Relaxed structures from a DFT study of interstitial He at the C core of the Lomer edge dislocation in SiC (F-43m)

They can include metastable forms and reference structures, such as a clean host or a free molecule. Learned potentials proposed many of the starting structures, and made any amorphous part.

The defect in the dipole's cell (C280HeSi280), relaxed in r2SCAN:
561
Lattice="15.3561 -15.482 -1.5404 15.3562 15.482 1.5401 0 0 12.3218" pbc="T T T"
Si 15.317 -13.818 0
C 13.918 -12.651 0
C 16.97 -12.724 0
Si 15.747 -9.397 0
Si 18.827 -9.443 0
Si 12.737 -9.32 0
Si 9.729 -9.208 0
C 20.431 -8.354 0
C 14.276 -8.265 0
C 17.313 -8.305 0
C 8.187 -8.195 0
C 11.27 -8.208 0
Si 6.65 -5.162 0
Si 9.726 -5.162 0
Si 12.733 -5.072 0
Si 15.729 -4.99 0
Si 18.815 -4.949 0
Si 21.957 -4.879 -0.005
Si 25.12 -4.911 -0.044
C 8.188 -4.177 0
C 5.18 -4.059 0
C 11.196 -4.059 0
C 14.162 -3.907 0
C 17.211 -3.86 0
C 20.33 -3.79 0
C 26.767 -3.789 -0.014
C 23.516 -3.691 -0.016
Si 7.039 -1.039 0
Si 9.338 -1.04 0
Si 4.179 -0.677 0
Si 12.197 -0.678 0
Si 1.13 -0.581 -0.001
Si 15.248 -0.583 0
Si 18.35 -0.515 -0.001
Si 28.743 -0.506 -0.006
Si 21.539 -0.356 -0.006
Si 25.543 -0.358 0
C 15.073 -14.903 1.541
Si 14.074 -11.563 1.541
Si 17.124 -11.631 1.54
C 18.76 -10.561 1.54
C 15.665 -10.489 1.54
C 12.677 -10.374 1.54
Si 8.187 -7.184 1.54
Si 11.272 -7.187 1.54
Si 14.286 -7.197 1.54
Si 17.323 -7.193 1.54
Si 20.434 -7.203 1.54
Si 23.542 -7.21 1.54
C 6.641 -6.176 1.54
C 9.734 -6.177 1.54
C 12.777 -6.119 1.54
C 15.786 -6.083 1.54
C 18.864 -6.075 1.54
C 21.985 -6.035 1.54
He 25.142 -3.687 1.54
Si 8.188 -3.175 1.54
Si 5.253 -3.016 1.54
Si 11.124 -3.017 1.54
Si 14.038 -2.822 1.54
Si 17.09 -2.759 1.54
Si 20.238 -2.668 1.54
Si 26.891 -2.633 1.54
Si 23.466 -2.507 1.54
C 6.773 -2.048 1.54
C 9.604 -2.049 1.54
C 3.933 -1.758 1.54
C 12.444 -1.759 1.54
C 15.461 -1.67 1.54
C 18.551 -1.61 1.54
C 28.554 -1.598 1.54
C 21.746 -1.47 1.54
C 25.341 -1.452 1.54
Si 6.235 1.435 1.54
Si 10.141 1.434 1.54
Si 3.049 1.598 1.54
Si 13.327 1.597 1.54
Si 16.416 1.662 1.54
Si 19.437 1.759 1.54
Si 27.652 1.761 1.54
Si 22.255 2.086 1.54
Si 24.832 2.086 1.54
C 8.187 2.408 1.54
C 4.78 2.655 1.54
C 11.595 2.654 1.54
C 14.762 2.756 1.54
C 17.814 2.829 1.54
C 20.7 3.048 1.54
C 26.387 3.048 1.54
C 23.543 3.323 1.54
Si 6.62 5.944 1.54
Si 9.753 5.944 1.54
Si 12.904 6.038 1.54
Si 15.984 6.084 1.54
Si 18.994 6.162 1.54
Si 22.002 6.274 1.54
C 8.186 7.108 1.539
C 11.3 7.126 1.539
C 14.418 7.176 1.54
C 17.455 7.217 1.54
C 20.461 7.274 1.54
Si 18.998 10.41 1.54
Si 12.917 10.534 1.536
Si 16.003 10.493 1.54
C 14.523 11.623 1.54
C 17.57 11.576 1.54
Si 15.316 -13.818 3.082
C 13.918 -12.651 3.081
C 16.97 -12.724 3.081
Si 15.747 -9.397 3.081
Si 18.827 -9.443 3.08
Si 12.737 -9.32 3.08
Si 9.729 -9.208 3.081
C 20.431 -8.354 3.08
C 14.276 -8.265 3.08
C 17.313 -8.305 3.08
C 8.187 -8.195 3.081
C 11.27 -8.208 3.08
Si 6.65 -5.162 3.08
Si 9.726 -5.162 3.08
Si 12.733 -5.072 3.08
Si 15.729 -4.99 3.08
Si 18.815 -4.949 3.081
Si 21.957 -4.879 3.085
Si 25.12 -4.911 3.124
C 8.188 -4.177 3.08
C 5.18 -4.059 3.081
C 11.196 -4.059 3.08
C 14.162 -3.907 3.08
C 17.211 -3.86 3.08
C 20.33 -3.79 3.081
C 26.767 -3.789 3.094
C 23.516 -3.691 3.096
Si 7.039 -1.039 3.081
Si 9.338 -1.04 3.08
Si 4.179 -0.677 3.081
Si 12.197 -0.678 3.08
Si 1.13 -0.581 3.081
Si 15.248 -0.583 3.081
Si 18.35 -0.515 3.081
Si 28.743 -0.506 3.086
Si 21.539 -0.356 3.086
Si 25.543 -0.358 3.08
C 5.898 0.377 3.081
C 10.478 0.376 3.08
C 2.801 0.516 3.081
C 13.575 0.514 3.08
C 16.662 0.576 3.081
C 19.757 0.674 3.081
C 27.333 0.678 3.082
C 22.724 1.069 3.081
C 24.362 1.071 3.082
Si 8.187 3.576 3.08
Si 4.907 3.761 3.081
Si 11.468 3.76 3.08
Si 14.608 3.849 3.081
Si 17.657 3.918 3.081
Si 20.609 4.1 3.081
Si 26.478 4.1 3.08
Si 23.544 4.288 3.081
C 6.596 4.782 3.08
C 9.778 4.782 3.08
C 12.971 4.92 3.081
C 16.067 4.992 3.081
C 19.054 5.107 3.08
C 22.013 5.269 3.08
C 25.074 5.269 3.08
Si 11.296 8.276 3.08
Si 14.406 8.289 3.08
Si 17.445 8.286 3.08
Si 20.459 8.295 3.08
C 9.742 9.439 3.08
C 12.866 9.408 3.08
C 15.945 9.399 3.08
C 18.954 9.364 3.08
Si 14.65 12.724 3.08
Si 17.696 12.661 3.08
C 16.275 13.814 3.08
C 15.069 -14.904 4.621
Si 14.074 -11.563 4.621
Si 17.123 -11.631 4.621
C 18.76 -10.561 4.621
C 15.664 -10.489 4.621
C 12.677 -10.374 4.621
Si 8.187 -7.183 4.621
Si 11.272 -7.187 4.621
Si 14.286 -7.196 4.621
Si 17.324 -7.193 4.621
Si 20.432 -7.206 4.621
Si 23.538 -7.216 4.625
C 6.641 -6.176 4.621
C 9.734 -6.176 4.621
C 12.777 -6.119 4.621
C 15.786 -6.083 4.621
C 18.865 -6.076 4.621
C 21.985 -6.04 4.623
Si 8.188 -3.174 4.621
Si 5.251 -3.016 4.621
Si 11.124 -3.017 4.621
Si 14.039 -2.822 4.621
Si 17.093 -2.759 4.621
Si 20.251 -2.665 4.621
Si 26.837 -2.665 4.624
Si 23.535 -2.537 4.624
C 6.772 -2.048 4.621
C 9.604 -2.049 4.621
C 3.931 -1.758 4.621
C 12.445 -1.759 4.621
C 15.463 -1.67 4.621
C 18.555 -1.611 4.621
C 28.534 -1.607 4.622
C 21.764 -1.476 4.622
C 25.318 -1.479 4.62
Si 6.234 1.435 4.621
Si 10.141 1.434 4.621
Si 3.049 1.598 4.621
Si 13.327 1.597 4.621
Si 16.416 1.662 4.621
Si 19.437 1.759 4.622
Si 27.651 1.761 4.622
Si 22.255 2.087 4.621
Si 24.832 2.087 4.621
C 8.187 2.408 4.621
C 4.78 2.655 4.621
C 11.595 2.654 4.621
C 14.762 2.756 4.621
C 17.814 2.83 4.621
C 20.7 3.048 4.621
C 26.386 3.049 4.621
C 23.543 3.323 4.621
Si 6.62 5.944 4.621
Si 9.753 5.944 4.621
Si 12.904 6.038 4.621
Si 15.984 6.084 4.621
Si 18.994 6.162 4.621
Si 22.002 6.274 4.621
C 8.186 7.108 4.622
C 11.3 7.126 4.622
C 14.418 7.176 4.621
C 17.455 7.217 4.621
C 20.461 7.274 4.621
Si 18.998 10.41 4.621
Si 12.917 10.534 4.625
Si 16.003 10.493 4.621
C 14.523 11.623 4.62
C 17.57 11.576 4.621
Si 15.315 -13.819 6.161
C 13.916 -12.652 6.161
C 16.969 -12.724 6.161
Si 15.747 -9.397 6.161
Si 18.827 -9.443 6.161
Si 12.737 -9.319 6.161
Si 9.729 -9.207 6.161
C 20.43 -8.355 6.161
C 14.276 -8.265 6.161
C 17.313 -8.305 6.161
C 8.187 -8.195 6.161
C 11.27 -8.207 6.161
Si 6.649 -5.162 6.161
Si 9.726 -5.162 6.161
Si 12.734 -5.072 6.161
Si 15.731 -4.989 6.161
Si 18.819 -4.949 6.161
Si 21.965 -4.881 6.162
Si 25.121 -4.88 6.168
C 8.187 -4.177 6.161
C 5.178 -4.059 6.161
C 11.197 -4.059 6.161
C 14.163 -3.907 6.161
C 17.214 -3.86 6.161
C 20.338 -3.791 6.161
C 26.748 -3.792 6.163
C 23.543 -3.694 6.164
Si 7.038 -1.039 6.161
Si 9.337 -1.04 6.161
Si 4.177 -0.677 6.161
Si 12.197 -0.678 6.161
Si 1.126 -0.582 6.161
Si 15.249 -0.583 6.161
Si 18.353 -0.515 6.161
Si 28.735 -0.513 6.162
Si 21.547 -0.362 6.162
Si 25.537 -0.365 6.16
C 5.897 0.377 6.161
C 10.478 0.376 6.161
C 2.799 0.515 6.161
C 13.576 0.514 6.161
C 16.663 0.576 6.161
C 19.759 0.674 6.162
C 27.328 0.674 6.161
C 22.724 1.069 6.161
C 24.362 1.068 6.161
Si 8.187 3.576 6.161
Si 4.906 3.76 6.161
Si 11.468 3.76 6.161
Si 14.608 3.849 6.161
Si 17.657 3.918 6.161
Si 20.609 4.1 6.161
Si 26.478 4.1 6.161
Si 23.543 4.288 6.161
C 6.595 4.781 6.161
C 9.778 4.781 6.161
C 12.972 4.919 6.161
C 16.067 4.992 6.161
C 19.053 5.108 6.161
C 22.013 5.27 6.161
C 25.074 5.27 6.161
Si 11.302 8.27 6.165
Si 14.408 8.287 6.162
Si 17.445 8.286 6.161
Si 20.459 8.295 6.161
C 9.742 9.43 6.179
C 12.866 9.403 6.163
C 15.944 9.399 6.161
C 18.954 9.364 6.161
Si 14.638 12.725 6.161
Si 17.692 12.661 6.161
C 16.27 13.813 6.161
C 15.069 -14.904 7.701
Si 14.074 -11.563 7.701
Si 17.123 -11.632 7.701
C 18.759 -10.562 7.701
C 15.664 -10.489 7.701
C 12.677 -10.374 7.701
Si 8.187 -7.183 7.701
Si 11.272 -7.187 7.701
Si 14.286 -7.196 7.701
Si 17.324 -7.193 7.701
Si 20.433 -7.206 7.701
Si 23.542 -7.211 7.701
C 6.641 -6.176 7.701
C 9.734 -6.176 7.701
C 12.777 -6.118 7.701
C 15.787 -6.083 7.701
C 18.866 -6.075 7.701
C 21.987 -6.038 7.701
Si 8.187 -3.174 7.701
Si 5.251 -3.016 7.701
Si 11.124 -3.017 7.701
Si 14.04 -2.822 7.701
Si 17.095 -2.759 7.701
Si 20.255 -2.666 7.701
Si 26.831 -2.666 7.701
Si 23.544 -2.537 7.701
C 6.772 -2.048 7.701
C 9.604 -2.049 7.701
C 3.93 -1.758 7.701
C 12.445 -1.759 7.701
C 15.464 -1.671 7.701
C 18.558 -1.612 7.701
C 28.529 -1.611 7.701
C 21.769 -1.479 7.701
C 25.316 -1.48 7.701
Si 6.234 1.435 7.701
Si 10.141 1.434 7.701
Si 3.047 1.598 7.701
Si 13.328 1.597 7.701
Si 16.417 1.661 7.701
Si 19.437 1.759 7.701
Si 27.649 1.759 7.701
Si 22.255 2.086 7.701
Si 24.832 2.085 7.701
C 8.187 2.408 7.701
C 4.779 2.655 7.701
C 11.595 2.654 7.701
C 14.763 2.756 7.701
C 17.814 2.83 7.701
C 20.7 3.048 7.701
C 26.386 3.048 7.701
C 23.544 3.322 7.701
Si 6.62 5.942 7.702
Si 9.753 5.942 7.702
Si 12.905 6.036 7.702
Si 15.984 6.084 7.701
Si 18.994 6.162 7.701
Si 22.002 6.275 7.701
C 8.185 7.105 7.703
C 11.301 7.124 7.703
C 14.418 7.175 7.702
C 17.455 7.217 7.701
C 20.461 7.275 7.701
Si 18.997 10.41 7.701
Si 12.911 10.532 7.702
Si 16 10.493 7.701
C 14.517 11.622 7.701
C 17.567 11.576 7.701
Si 15.316 -13.818 9.24
C 13.918 -12.651 9.24
C 16.97 -12.724 9.241
Si 15.747 -9.397 9.241
Si 18.827 -9.444 9.241
Si 12.737 -9.32 9.241
Si 9.729 -9.208 9.241
C 20.43 -8.355 9.241
C 14.276 -8.265 9.241
C 17.313 -8.305 9.241
C 8.187 -8.195 9.241
C 11.27 -8.208 9.241
Si 6.649 -5.162 9.241
Si 9.726 -5.162 9.241
Si 12.734 -5.072 9.241
Si 15.731 -4.989 9.241
Si 18.819 -4.949 9.241
Si 21.965 -4.881 9.24
Si 25.121 -4.88 9.234
C 8.187 -4.177 9.241
C 5.178 -4.059 9.242
C 11.197 -4.059 9.241
C 14.163 -3.907 9.241
C 17.214 -3.86 9.241
C 20.338 -3.791 9.241
C 26.748 -3.792 9.239
C 23.543 -3.694 9.238
Si 7.038 -1.039 9.241
Si 9.337 -1.04 9.241
Si 4.177 -0.677 9.241
Si 12.197 -0.678 9.241
Si 1.126 -0.582 9.241
Si 15.249 -0.583 9.241
Si 18.353 -0.515 9.241
Si 28.735 -0.513 9.24
Si 21.547 -0.362 9.24
Si 25.537 -0.365 9.242
C 5.897 0.377 9.241
C 10.478 0.376 9.241
C 2.799 0.515 9.241
C 13.576 0.514 9.241
C 16.663 0.576 9.241
C 19.759 0.674 9.241
C 27.328 0.674 9.241
C 22.724 1.069 9.241
C 24.362 1.069 9.241
Si 8.187 3.575 9.241
Si 4.906 3.76 9.241
Si 11.468 3.759 9.241
Si 14.609 3.848 9.241
Si 17.657 3.917 9.241
Si 20.609 4.1 9.241
Si 26.478 4.1 9.241
Si 23.543 4.288 9.241
C 6.595 4.78 9.241
C 9.778 4.78 9.241
C 12.972 4.918 9.241
C 16.067 4.991 9.241
C 19.054 5.107 9.241
C 22.013 5.27 9.241
C 25.074 5.27 9.241
Si 11.298 8.275 9.241
Si 14.407 8.288 9.241
Si 17.444 8.286 9.241
Si 20.459 8.295 9.241
C 9.743 9.443 9.242
C 12.865 9.405 9.241
C 15.944 9.399 9.241
C 18.953 9.364 9.241
Si 14.635 12.724 9.241
Si 17.691 12.66 9.241
C 16.267 13.812 9.241
C 15.073 -14.903 10.78
Si 14.074 -11.563 10.781
Si 17.124 -11.631 10.781
C 18.76 -10.561 10.781
C 15.665 -10.489 10.781
C 12.677 -10.374 10.781
Si 8.187 -7.183 10.782
Si 11.272 -7.187 10.782
Si 14.286 -7.197 10.781
Si 17.324 -7.193 10.781
Si 20.432 -7.206 10.781
Si 23.538 -7.216 10.777
C 6.641 -6.176 10.782
C 9.734 -6.176 10.782
C 12.777 -6.119 10.781
C 15.786 -6.083 10.781
C 18.865 -6.076 10.781
C 21.985 -6.04 10.779
Si 8.188 -3.174 10.782
Si 5.251 -3.016 10.782
Si 11.124 -3.017 10.782
Si 14.039 -2.822 10.781
Si 17.093 -2.759 10.781
Si 20.251 -2.666 10.781
Si 26.837 -2.665 10.778
Si 23.535 -2.537 10.778
C 6.772 -2.048 10.782
C 9.604 -2.049 10.781
C 3.931 -1.758 10.782
C 12.445 -1.759 10.782
C 15.463 -1.67 10.781
C 18.555 -1.611 10.781
C 28.534 -1.607 10.78
C 21.764 -1.476 10.78
C 25.318 -1.48 10.782
Si 6.234 1.435 10.782
Si 10.141 1.434 10.782
Si 3.048 1.598 10.781
Si 13.327 1.597 10.782
Si 16.417 1.661 10.781
Si 19.437 1.759 10.78
Si 27.651 1.761 10.78
Si 22.255 2.087 10.781
Si 24.832 2.086 10.781
C 8.187 2.408 10.782
C 4.779 2.655 10.782
C 11.595 2.654 10.782
C 14.763 2.756 10.782
C 17.814 2.829 10.781
C 20.7 3.048 10.781
C 26.386 3.048 10.781
C 23.543 3.323 10.781
Si 6.62 5.942 10.781
Si 9.753 5.942 10.781
Si 12.905 6.036 10.781
Si 15.985 6.084 10.781
Si 18.994 6.162 10.781
Si 22.002 6.274 10.781
C 8.185 7.105 10.779
C 11.301 7.123 10.779
C 14.419 7.175 10.781
C 17.455 7.217 10.782
C 20.461 7.274 10.782
Si 18.997 10.41 10.782
Si 12.911 10.532 10.781
Si 16 10.493 10.782
C 14.517 11.622 10.782
C 17.567 11.576 10.782
C 5.898 0.377 12.322
C 10.478 0.376 12.322
C 2.801 0.516 12.322
C 13.575 0.514 12.322
C 16.662 0.576 12.322
C 19.757 0.674 12.321
C 27.333 0.678 12.32
C 22.723 1.069 12.321
C 24.362 1.071 12.32
Si 8.187 3.576 12.322
Si 4.907 3.76 12.322
Si 11.468 3.76 12.322
Si 14.608 3.849 12.322
Si 17.657 3.918 12.322
Si 20.609 4.1 12.322
Si 26.478 4.1 12.322
Si 23.544 4.288 12.321
C 6.595 4.781 12.322
C 9.778 4.781 12.322
C 12.972 4.919 12.322
C 16.067 4.992 12.322
C 19.054 5.107 12.322
C 22.013 5.269 12.322
C 25.074 5.269 12.322
Si 11.302 8.27 12.318
Si 14.408 8.287 12.321
Si 17.445 8.286 12.322
Si 20.459 8.295 12.322
C 9.742 9.43 12.303
C 12.866 9.403 12.32
C 15.944 9.399 12.322
C 18.954 9.364 12.322
Si 14.638 12.725 12.322
Si 17.692 12.661 12.322
C 16.27 13.813 12.322
